| compound | space group | system | theory | remark | surface energy [J/m²] |
|---|---|---|---|---|---|
| MoSeS | P-3m1 | (0001) facet | r2SCAN+D4 | - | 0.17 |
| CsPO3 | P-421c | (101) facet | DFT (r2SCAN) | - | 0.19 |
| Bi3SrBa6F8 | P4mm | (203) facet | r2SCAN+rVV10 | perhaps lowered by a distortion | 0.62 |
| Al2MgSiN4 | Pmn21 | (230) facet | DFT (r2SCAN) | - | 2.24 |
| SiC2 | P42/mmc | (101) facet | DFT (r2SCAN) | - | 1.33 |
| NaGaSb4 | Pnma | (102) surface | r2SCAN+rVV10 | may be polar | 0.59 |
| Al3Re4 | R-3 | (3-2-12) facet | DFT (r2SCAN) | - | 2.05 |
| Ti4Ta5O | Immm | (102) surface | DFT (r2SCAN) | - | 2.30 |